{"compound": "TiNbO4", "space_group": "Pmma", "system": "(100) surface, 7.8 Å film", "method": "HSE06", "largest spin moment on one atom [μB]": 0.599}